First-principles data

Q: What does RPBE//rev-vdW-DF2 give for hydrogen transfer from adsorbed SiH3N(C(CH3)(NCH3))(CH3) to the Ru(10-11) surface leaving adsorbed SiH2N(C(CH3)(NCH3))(CH3) (remark: it probably has a faster way to split; no saddle, as the path falls straight to the products; a reactant or product has no intact minimum)?
A: The barrier along the proposed path, relative to the gas-phase reactant is -1.67 eV.